Ti + Tl system (two neutral atoms in free space), ΔE = E_pair − ΣE_atom, lowest electronic state identified / scalar-relativistic r²SCAN (remark: not checked against measurements) / V(r = 0.7 Å) 755.6 eV / V(r = 0.8 Å) 450.8 eV / V(r = 0.9 Å) 280.7 eV
Zr + Os system (two neutral atoms in free space), ΔE = E_pair − ΣE_atom, lowest electronic state identified / scalar-relativistic Hartree-Fock (remark: not checked against measurements; lacks spin-orbit coupling, which matters here) / V(r = 1.1 Å) 137.6 eV / V(r = 1.2 Å) 83.16 eV / V(r = 1.3 Å) 49.73 eV / V(r = 1.4 Å) 29.10 eV / V(r = 1.5 Å) 16.54 eV / V(r = 1.6 Å) 9.155 eV